Y4LuP5 in I4/m was studied in DFT-HSE06 (remark: doubtful: it includes the strain energy of another functional's geometry), where its formation energy per atom equals -1.83 eV/atom.
Bi2 Ni1 V6 in P-62m, hexagonal was studied in DFT-PBEsol, where its formation energy per atom equals 0.24 eV/atom.
Cl3 Cu1 Na2 in I4/mmm, tetragonal was studied in DFT-PBEsol, where its formation energy per atom equals -1.27 eV/atom.
Within PET-OMat-S (machine-learned potential), Ba2 Ga1 Zn7 in P-4m2, tetragonal is found to have a formation energy per atom of -0.22 eV/atom.
Within vdW-DF-cx, F6 Ga1 In1 Pb1 in P312, trigonal (remark: doubtful: it includes the strain energy of another functional's geometry) is found to have a formation energy per atom of -2.29 eV/atom.
hexagonal ZrRuAs was studied in AM05, where its formation energy per atom equals -0.92 eV/atom.
MgHg3TeSe3 in Cm was studied in DFT-r2SCAN (remark: doubtful: it includes the strain energy of another functional's geometry), where its formation energy per atom equals -0.49 eV/atom.
Pb7Sn2 in P-31m was studied in r2SCAN-L (remark: doubtful: it includes the strain energy of another functional's geometry), where its formation energy per atom equals 0.03 eV/atom.